Calculated properties

| Crystal | Space group | Theory | Result |
|---|---|---|---|
| Ac3WO7 | Cmcm | r2SCAN+U | nearest neighbours (W–O) 1.98 Å; nearest neighbours (Ac–O) 2.41 Å |
| Cs1 In1 K2 O3 | C2/m, #12 | DFT-r2SCAN | nearest neighbours (In–O) 2.04 Å; nearest neighbours (K–O) 2.56 Å; nearest neighbours (Cs–O) 2.89 Å |
| Au1 Ca1 Lu1 Te3 | P2₁/m, #11 | r2SCAN+rVV10 | nearest neighbours (Au–Te) 2.75 Å; nearest neighbours (Lu–Te) 2.99 Å; nearest neighbours (Ca–Te) 3.20 Å |
| C11H15NO5 | P-1 | r2SCAN+rVV10 | nearest neighbours (C–H) 1.08 Å; nearest neighbours (C–O) 1.21 Å; nearest neighbours (C–C) 1.33 Å; nearest neighbours (C–N) 1.38 Å |
| Cl8 In1 Ti2 | C2/m, #12 | r2SCAN+U+rVV10 | nearest neighbours (Ti–Cl) 2.21 Å; nearest neighbours (In–Cl) 3.11 Å |
| Ca3 Mg1 Pd4 | P4/mmm, #123 | DFT-r2SCAN | nearest neighbours (Mg–Pd) 2.80 Å; nearest neighbours (Ca–Pd) 3.01 Å |
| Bi1 Gd1 O8 V2 | I4̄m2, #119 | DFT-r2SCAN | nearest neighbours (V–O) 1.71 Å; nearest neighbours (Gd–O) 2.36 Å; nearest neighbours (Bi–O) 2.38 Å |
| Ge1 Na2 O5 Sn1 | P4/nmm, #129 | DFT-r2SCAN | nearest neighbours (Ge–O) 1.75 Å; nearest neighbours (Sn–O) 1.93 Å; nearest neighbours (Na–O) 2.33 Å |